First-principles data

Ga2PSb (I-42d), (110) surface, 8.2 Å film by GGA-PBEsol => surface energy per unit area 0.68 J/m²
HfAu5 (Cmmm), (010) surface, 6.0 Å film by vdW-DF-C09 (remark: doubtful: it includes the strain energy of another functional's geometry) => surface energy per unit area 1.61 J/m²
NaO (Cmce), (110) surface, 8.6 Å film by GGA-PBEsol => surface energy per unit area 0.56 J/m²
CaNiIn4 (Cmcm), (110) surface, 4.2 Å film by r2SCAN+rVV10 => surface energy per unit area 1.04 J/m²
Mo1 N3 Y1(010) surface (Pmc2₁), 11.8 Å slab by r2SCAN+D3(BJ) => surface energy per unit area 1.25 J/m²
Fe3 Ti2 Zr1(110) surface (P4/mmm), 4.2 Å slab by EAM (force field) => surface energy per unit area 2.03 J/m²
C4 Hf1 Nb1 Ta2(11-20) surface (R3m), 7.9 Å slab by GGA-PBEsol => surface energy per unit area 3.63 J/m²
Au1 Ga3 Ge2 La3(10-10) surface (P-62m), 18.9 Å slab by GGA-PBEsol => surface energy per unit area 0.93 J/m²
Sc1 Zn5 Zr2(100) surface (I4/mmm), 8.9 Å slab by PET-MAD-S 1.6 (machine-learned potential) => surface energy per unit area 1.56 J/m²
Al3 Cu1 Ga2 Y3(10-10) surface (P-62m), 6.0 Å slab by MACE-MPA-0 (machine-learned potential) => surface energy per unit area 1.24 J/m²
Ag2 Sr1 Te2(10-11) surface (P-3m1), 3.5 Å slab by N12 (remark: doubtful: it includes the strain energy of another functional's geometry) => surface energy per unit area 0.21 J/m²
Ga1 In2 P2 Sb1(100) surface (I-4m2), 4.2 Å slab by SCAN+rVV10 (remark: doubtful: it includes the strain energy of another functional's geometry) => surface energy per unit area 0.56 J/m²